DFT results

Q: What does PBEsol on HSE06 geometries give for a pair made of Ge at the Al position and La at the Al position in α-aluminum oxide (space group R-3c) (charge +2, spin 1/2, about C1 symmetry)?
A: The net spin on all the Al atoms is -0.01 electrons, the net spin on all the Ge atoms is 0.00 electrons, the net spin on all the La atoms is 0.04 electrons and the net spin on all the O atoms is 0.97 electrons.

Q: What does DD-PBE0 on HSE06 geometries give for a pair made of Al at the La position and F at the O position in A-type lanthana (charge 0, spin 1/2, on the O site with 6 La at a mean 2.73 Å, about C1 symmetry) (remark: the cell is far too small for this state)?
A: The net spin on all the Al atoms is 0.00 electrons, the net spin on all the F atoms is 0.00 electrons, the net spin on all the La atoms is 0.54 electrons and the net spin on all the O atoms is 0.45 electrons.

Task: estimate the PBEsol on HSE06 geometries result for Sc on Al's site next to Y on Al's site in wurtzite AlN (space group P63mc) (charge -1, spin 1/2, about C1 symmetry).
Answer: net spin on all the Al atoms 0.25 electrons, net spin on all the N atoms 0.28 electrons, net spin on all the Sc atoms 0.29 electrons and net spin on all the Y atoms 0.18 electrons

Task: estimate the PBEsol on HSE06 geometries result for a pair made of Al at the Y position and an O-site vacancy in C-type yttria (charge -1, spin 1/2, on the Y site with 6 O at a mean 2.28 Å, about C1 symmetry).
Answer: net spin on all the Al atoms 0.12 electrons, net spin on all the O atoms 0.28 electrons and net spin on all the Y atoms 0.60 electrons

Q: What does HSE06 give for a pair made of Al at the Zr position and La at the Zr position in monoclinic zirconium dioxide (space group P21/c) (charge -1, spin 1/2, about C1 symmetry) (remark: this charge is never the stable one)?
A: The net spin on all the Al atoms is 0.00 electrons, the net spin on all the La atoms is 0.01 electrons, the net spin on all the O atoms is 1.02 electrons and the net spin on all the Zr atoms is -0.03 electrons.

Task: estimate the DD-PBE0 on HSE06 geometries result for a pair made of Al at the Si position and B at the C position in 3C-silicon carbide (space group F-43m) (3C polytype, charge -1, spin 1/2, about C3v symmetry).
Answer: net spin on all the Al atoms 0.14 electrons, net spin on all the B atoms 0.46 electrons, net spin on all the C atoms 0.31 electrons and net spin on all the Si atoms 0.09 electrons